Calculated properties

Within PBEsol, the band of the Si-O stretch of O bonded to two In and Si (one mode per cell) at the reacting site after the step O-H* + SiMe3(NMe2) → O-SiMe3* + HNMe2 on hydroxylated bixbyite In2O3(111), with 3.4 bridging OH per nm² (1.8 nm² cell) (remark: the product may have lower forms) is found to have an average bond length for the stretching mode of 1.653 angstrom. The band of the O-H stretch of OH bonded to Hf (one mode per cell) at the reacting site before the step O-H* + HfBr4 → O-HfBr3* + HBr on hydroxylated monoclinic HfO$_2$(-111) with terminal and bridging OH densities of 2.3 and 2.3 nm⁻² respectively (1.3 nm² cell) was studied in rev-vdW-DF2, where its average bond length for the stretching mode equals 0.972 angstrom. The band of the symmetric C-H stretch of CH2 bonded to two C (mixed with the symmetric C-H stretch of CH3 bonded to O; one mode per cell) at the reacting site after the step O-H* + Si(nPr)(OMe)3 → O-Si(nPr)(OMe)2* + MeOH on amorphous SiO$_2$ surface model (OH coverage = 4.1 nm⁻²) (1.5 nm² cell) was studied in r2SCAN+rVV10 (remark: one small patch, and a learned potential made the glass; the product may have lower forms), where its average bond length for the stretching mode equals 1.096 angstrom, its Cartesian interatomic force constant along the bond equals 28.8 eV/Å² and its fraction of the band's vibrational character from the assigned motion equals 61 %. Within PBEsol, the band of the symmetric Ge-Si stretch of SiH2 bonded to two Ge (one mode per cell) at the reacting site after the step SiH2(g) → SiH2* (at the two atoms of one dimer (bare Ge and bare Ge)) on clean Si(001)-2×1 (2.4 nm² cell) (remark: the product may have lower forms) is found to have an average bond length for the stretching mode of 2.353 angstrom.